Simulation summary

Co2Ni3Ag [P4/mmm] was studied in SevenNet-0 (machine-learned potential), where its shear modulus (Hill average) equals 54.35 GPa, its Young's modulus (Hill average) equals 148.6 GPa, its elastic constant C11 equals 297.8 GPa, its elastic constant C12 equals 100.8 GPa, its elastic constant C13 equals 162.0 GPa and its elastic constant C33 equals 227.7 GPa.
Within DFT (PBEsol), PbAg2Se2 [I4/mmm] is found to have a shear modulus (Hill average) of 21.00 GPa, a Young's modulus (Hill average) of 57.12 GPa, an elastic constant C11 of 99.18 GPa, an elastic constant C12 of 57.15 GPa, an elastic constant C13 of 46.95 GPa and an elastic constant C33 of 111.9 GPa.
LaNi2Ag3 [P6/mmm] was studied in SevenNet-l3i5 (machine-learned potential), where its shear modulus (Hill average) equals 38.45 GPa, its Young's modulus (Hill average) equals 101.1 GPa, its elastic constant C11 equals 137.2 GPa, its elastic constant C12 equals 73.83 GPa, its elastic constant C13 equals 60.60 GPa and its elastic constant C33 equals 152.7 GPa.
Within DFT (PBEsol), K4Li4Se3S [I4mm] is found to have a shear modulus (Hill average) of 16.86 GPa, a Young's modulus (Hill average) of 41.84 GPa, a highest zone-centre vibration of the computed cell of 388.5 cm⁻¹, an energy of mixing from KLiSe and KLiS in the P4/nmm structure of 3.290 meV/atom, a Poisson's ratio (Hill average) of 0.241 and a longitudinal speed of sound in a polycrystal of 4.268 km/s.
YNiAs [P6_3/mmc] was studied in MACE-MPA-0 (machine-learned potential), where its shear modulus (Hill average) equals 51.78 GPa, its Young's modulus (Hill average) equals 133.7 GPa, its Poisson's ratio (Hill average) equals 0.291, its longitudinal speed of sound in a polycrystal equals 5.123 km/s, its transverse speed of sound in a polycrystal equals 2.780 km/s and its elastic Debye temperature equals 349.9 K.
Within PET-OMAD-S (machine-learned potential), InAl5As4P2 [P3m1] is found to have a shear modulus (Hill average) of 34.92 GPa, a Young's modulus (Hill average) of 89.91 GPa, an elastic constant C11 of 121.1 GPa, an elastic constant C12 of 52.94 GPa, an elastic constant C13 of 36.09 GPa and an elastic constant C33 of 141.7 GPa.
Within PET-MAD-S 1.6 (machine-learned potential), RbRhTe2 [R-3m] is found to have a shear modulus (Hill average) of 20.94 GPa, a Young's modulus (Hill average) of 53.53 GPa, an elastic constant C11 of 82.50 GPa, an elastic constant C12 of 22.37 GPa, an elastic constant C13 of 27.30 GPa and an elastic constant C33 of 50.92 GPa.
Within MACE-MPA-0 (machine-learned potential), SrNi3ZnAl [P2/m] is found to have a shear modulus (Hill average) of 41.40 GPa, a Young's modulus (Hill average) of 106.3 GPa, a Poisson's ratio (Hill average) of 0.283, a longitudinal speed of sound in a polycrystal of 4.734 km/s, a transverse speed of sound in a polycrystal of 2.602 km/s and an elastic Debye temperature of 341.9 K.
Within MACE-MPA-0 (machine-learned potential), InGa5B2P8 [R3m] is found to have a shear modulus (Hill average) of 35.59 GPa, a Young's modulus (Hill average) of 92.91 GPa, an elastic constant C11 of 123.0 GPa, an elastic constant C12 of 55.06 GPa, an elastic constant C13 of 48.81 GPa and an elastic constant C33 of 170.0 GPa.
Fe3Cu4Ga [P4/mmm] was studied in SevenNet-0 (machine-learned potential), where its shear modulus (Hill average) equals 53.90 GPa, its Young's modulus (Hill average) equals 144.8 GPa, its elastic constant C11 equals 200.2 GPa, its elastic constant C12 equals 162.1 GPa, its elastic constant C13 equals 107.8 GPa and its elastic constant C33 equals 227.5 GPa.
Ga2Al3P3As2 [Imm2] was studied in PET-OMat-S (machine-learned potential), where its shear modulus (Hill average) equals 44.11 GPa, its Young's modulus (Hill average) equals 110.1 GPa, its Poisson's ratio (Hill average) equals 0.247, its Vickers hardness (empirical estimate) equals 6.661 GPa, its longitudinal speed of sound in a polycrystal equals 6.118 km/s and its transverse speed of sound in a polycrystal equals 3.544 km/s.
Within PET-MAD-S 1.6 (machine-learned potential), NaLi2Tl2Br5 [Cm] is found to have a shear modulus (Hill average) of 7.58 GPa, a Young's modulus (Hill average) of 20.15 GPa, a highest zone-centre vibration of the computed cell of 319.5 cm⁻¹, a Poisson's ratio (Hill average) of 0.328, a longitudinal speed of sound in a polycrystal of 2.475 km/s and a transverse speed of sound in a polycrystal of 1.251 km/s.
TaNb3C4 [I4/mmm] was studied in PET-OMat-S (machine-learned potential), where its shear modulus (Hill average) equals 159.5 GPa, its Young's modulus (Hill average) equals 405.0 GPa, its highest zone-centre vibration of the computed cell equals 577.3 cm⁻¹, its Poisson's ratio (Hill average) equals 0.269, its longitudinal speed of sound in a polycrystal equals 7.388 km/s and its transverse speed of sound in a polycrystal equals 4.151 km/s.
Within SevenNet-0 (machine-learned potential), In3Ga2As2P3 [R3m] is found to have a shear modulus (Hill average) of 21.90 GPa, a Young's modulus (Hill average) of 57.66 GPa, an elastic constant C11 of 84.65 GPa, an elastic constant C12 of 38.83 GPa, an elastic constant C13 of 34.83 GPa and an elastic constant C33 of 85.73 GPa.
Hg3ZnSeTe3 [Pm] was studied in MACE-MPA-0 (machine-learned potential), where its shear modulus (Hill average) equals 14.90 GPa, its Young's modulus (Hill average) equals 39.44 GPa, its Poisson's ratio (Hill average) equals 0.324, its longitudinal speed of sound in a polycrystal equals 2.865 km/s, its transverse speed of sound in a polycrystal equals 1.462 km/s and its elastic Debye temperature equals 151.1 K.
Within PET-OMAD-S (machine-learned potential), TiNiCuAl [F-43m] is found to have a shear modulus (Hill average) of 59.98 GPa, a Young's modulus (Hill average) of 158.7 GPa, an elastic constant C11 of 189.3 GPa, an elastic constant C12 of 129.2 GPa, an elastic constant C44 of 94.99 GPa and a Poisson's ratio (Hill average) of 0.323.
LuSc2InN4 [I4/mmm] was studied in PET-OMAD-S (machine-learned potential), where its shear modulus (Hill average) equals 130.5 GPa, its Young's modulus (Hill average) equals 317.8 GPa, its elastic constant C11 equals 351.1 GPa, its elastic constant C12 equals 98.10 GPa, its elastic constant C13 equals 112.9 GPa and its elastic constant C33 equals 340.3 GPa.
ZrIrGe [P-6m2] was studied in MACE-MPA-0 (machine-learned potential), where its shear modulus (Hill average) equals 65.30 GPa, its Young's modulus (Hill average) equals 173.4 GPa, its elastic constant C11 equals 335.3 GPa, its elastic constant C12 equals 211.4 GPa, its elastic constant C13 equals 89.33 GPa and its elastic constant C33 equals 189.6 GPa.
Pd8CuAu [Cmmm] was studied in EAM (force field), where its shear modulus (Hill average) equals 46.73 GPa, its Young's modulus (Hill average) equals 129.1 GPa, its highest zone-centre vibration of the computed cell equals 209.3 cm⁻¹, its energy of mixing from Pd4Cu and Pd4Au in the I4/mmm structure equals -13.59 meV/atom, its Poisson's ratio (Hill average) equals 0.382 and its longitudinal speed of sound in a polycrystal equals 4.409 km/s.
Within PET-OMat-S (machine-learned potential), Ti5WZn2 [I4/mmm] is found to have a shear modulus (Hill average) of 31.21 GPa, a Young's modulus (Hill average) of 85.95 GPa, an elastic constant C11 of 206.1 GPa, an elastic constant C12 of 49.00 GPa, an elastic constant C13 of 104.2 GPa and an elastic constant C33 of 127.1 GPa.
Within DFT (PBEsol), Sr8Sb3As [Amm2] is found to have a shear modulus (Hill average) of 21.26 GPa, a Young's modulus (Hill average) of 51.77 GPa, a highest zone-centre vibration of the computed cell of 157.3 cm⁻¹, an energy of mixing from Sr2Sb and Sr2As in the I4/mmm structure of 7.346 meV/atom, a Poisson's ratio (Hill average) of 0.217 and a longitudinal speed of sound in a polycrystal of 3.613 km/s.
Within MACE-MPA-0 (machine-learned potential), Zr2Ti2Ru [R-3m] is found to have a shear modulus (Hill average) of 39.50 GPa, a Young's modulus (Hill average) of 107.6 GPa, an elastic constant C11 of 166.8 GPa, an elastic constant C12 of 101.6 GPa, an elastic constant C13 of 107.3 GPa and an elastic constant C33 of 208.5 GPa.
BaPb3Se4 [Cmmm] was studied in PET-OMAD-S (machine-learned potential), where its shear modulus (Hill average) equals 21.27 GPa, its Young's modulus (Hill average) equals 55.03 GPa, its Poisson's ratio (Hill average) equals 0.293, its longitudinal speed of sound in a polycrystal equals 3.137 km/s, its transverse speed of sound in a polycrystal equals 1.696 km/s and its elastic Debye temperature equals 181.0 K.
CdZn3Te2Se2 [Amm2] was studied in MACE-MPA-0 (machine-learned potential), where its shear modulus (Hill average) equals 19.42 GPa, its Young's modulus (Hill average) equals 51.12 GPa, its highest zone-centre vibration of the computed cell equals 178.1 cm⁻¹, its Poisson's ratio (Hill average) equals 0.316, its longitudinal speed of sound in a polycrystal equals 3.694 km/s and its transverse speed of sound in a polycrystal equals 1.915 km/s.
Ba3VSe5 [I4/mcm] was studied in DFT (PBEsol), where its shear modulus (Hill average) equals 20.64 GPa, its Young's modulus (Hill average) equals 52.37 GPa, its elastic constant C11 equals 52.12 GPa, its elastic constant C12 equals 26.33 GPa, its elastic constant C13 equals 29.94 GPa and its elastic constant C33 equals 65.51 GPa.
Pt2CuAl6 [P-3m1] was studied in PET-OMAD-S (machine-learned potential), where its shear modulus (Hill average) equals 42.17 GPa, its Young's modulus (Hill average) equals 112.2 GPa, its elastic constant C11 equals 166.6 GPa, its elastic constant C12 equals 80.32 GPa, its elastic constant C13 equals 77.24 GPa and its elastic constant C33 equals 186.5 GPa.
Within SevenNet-l3i5 (machine-learned potential), Rb2NaLiTe2 [P-4m2] is found to have a shear modulus (Hill average) of 7.61 GPa, a Young's modulus (Hill average) of 19.58 GPa, an elastic constant C11 of 24.27 GPa, an elastic constant C12 of 9.60 GPa, an elastic constant C13 of 11.33 GPa and an elastic constant C33 of 24.56 GPa.
KLiZrF6 [P312] was studied in DFT-LDA, where its shear modulus (Hill average) equals 14.21 GPa, its Young's modulus (Hill average) equals 37.40 GPa, its elastic constant C11 equals 61.69 GPa, its elastic constant C12 equals 31.29 GPa and its elastic constant C13 equals 24.52 GPa.
VCo2 [Immm] was studied in MACE-MPA-0 (machine-learned potential), where its shear modulus (Hill average) equals 75.37 GPa, its Young's modulus (Hill average) equals 202.6 GPa, its Poisson's ratio (Hill average) equals 0.344, its longitudinal speed of sound in a polycrystal equals 6.168 km/s, its transverse speed of sound in a polycrystal equals 3.010 km/s and its elastic Debye temperature equals 449.5 K.
Within MACE-MPA-0 (machine-learned potential), Ga2SbSe [P4/mmm] is found to have a shear modulus (Hill average) of 26.31 GPa, a Young's modulus (Hill average) of 65.91 GPa, an elastic constant C11 of 72.69 GPa, an elastic constant C12 of 44.18 GPa, an elastic constant C13 of 14.98 GPa and an elastic constant C33 of 105.8 GPa.
Within DFT (PBEsol), Tl2GaAl2N5 [I-4m2] is found to have a shear modulus (Hill average) of 70.52 GPa, a Young's modulus (Hill average) of 183.8 GPa, an elastic constant C11 of 276.3 GPa, an elastic constant C12 of 64.72 GPa, an elastic constant C13 of 128.9 GPa and an elastic constant C33 of 203.7 GPa.
Mg5TiSn2 [C222] was studied in MACE-MPA-0 (machine-learned potential), where its shear modulus (Hill average) equals 22.19 GPa, its Young's modulus (Hill average) equals 58.28 GPa, its Poisson's ratio (Hill average) equals 0.313, its longitudinal speed of sound in a polycrystal equals 4.570 km/s, its transverse speed of sound in a polycrystal equals 2.382 km/s and its elastic Debye temperature equals 285.0 K.